Computed values

formula; space group; case; functional; remark; result
GeSb2Se4; -; sheet; LDA; doubtful; E_vac − E_VBM 5.64 eV
AlFe3O6; R3, No. 146; -; SevenNet-l3i5 (machine-learned potential); -; bulk modulus K 123 GPa
AgHf2; I4/mmm, No. 139; -; r²SCAN; -; softest optical mode frequency at q = 0 (negative if unstable) 106.9 cm⁻¹
NbS4Sn; C2/m, No. 12; +2.4% biaxial strain parallel to (100); PBE+D3(BJ); -; volume 21.6 Å3/atom
ScTaO4; Cmc21; -; PBEsol; -; "lattice parameter a 3.717 Å; unit cell dimension b 15.70 Å; lattice parameter c 5.194 Å; theoretical density 6.352 g/cm3; ⟨dNN⟩ 1.955 Å; shortest O nearest-neighbour distance 1.841 Å"
ordered Ge0.25Si0.75; P3m1, No. 156; -; PBEsol; -; "C33 200.9 GPa; C44 46.13 GPa"
NbSe4W; -; nanosheet; PBE; -; WF 5.38 eV
ordered Hg0.25Mg0.75S0.75Se0.25; P3m1, No. 156; -; HSE06@PBE; -; theoretical band-gap energy 1.62 eV
bcc Au; -; -; PBE; doubtful; "electronic DOS in a window of about ±0.2 eV centered on the Fermi energy 0.287 states/eV per atom; average band velocity magnitude at EF 14.04 10⁵ m/s"
BLiSe2; R3m, No. 160; -; PBEsol; -; softest optical mode frequency at q = 0 (negative if unstable) 69.84 cm⁻¹
ordered GaAs0.25P0.75; P-43m, No. 215; +2.4% axial strain in the [110] direction; PBE; -; effective mass of electrons 0.08 mₑ
HgSeTe2Zn2; P3m1, No. 156; +4.5% biaxial strain parallel to (10-10); PBEsol; -; softest optical mode frequency at q = 0 (negative if unstable) 29.63 cm⁻¹
ErS2; P4/nmm, No. 129; -; HSE06; -; theoretical band-gap energy 0.00 eV
Cd3HgZnSe5; Cm; -; Stillinger-Weber (force field); -; volume 26.7 Å3/atom
ordered Si2.5Ge0.5C2; Imm2, No. 44; -; r²SCAN; -; "lattice parameter a 3.159 Å; unit cell dimension b 16.44 Å; lattice parameter c 4.592 Å; theoretical density 3.637 g/cm3; ⟨dNN⟩ 1.943 Å; shortest Ge nearest-neighbour distance 2.271 Å"
ordered GeS0.25Se0.25Te0.5; C2/m, No. 12; 2 GPa; LDA; -; "d_max from Se to its first coordination shell 2.749 Å; dilatation ΔV/V -2.840 %"